Simulation summary

Compound  Case  Functional  Remark  Result
N-decorated O vacancy near the interface of amorphous HfO2 on amorphous InGaZn4O7  depth in a-InGaZn4O7 = 0.6 Å, relative to interface 1  DFT-HSE06  one site in one model; the glass itself may hold the carrier; its depth differs with its charge; this method missed its lab check  +2/+1 trap level above the valence band edge of amorphous InGaZn4O7 1.56 eV
clean Ru(0001) surface  RuO4 adsorbed on a full inhibitor layer of trimethoxy(propyl)silane (bound by Si(nPr)(OMe)3 → SiC6H15O3* + ½ H2; 1.9 per nm²), 1.57 nm² supercell  transition-state theory on rev-vdW-DF2//r2SCAN+rVV10  not checked against measurements; its electronic state is in doubt; with estimated vibrations  Arrhenius E_a for molecular desorption at 250 °C 3.05 eV; log10 of the rate constant for non-dissociative desorption in s⁻¹ at 150 °C -18.6; log10 of the rate constant for non-dissociative desorption in s⁻¹ at 250 °C -11.7; log10 of the rate constant for non-dissociative desorption in s⁻¹ at 350 °C -7.0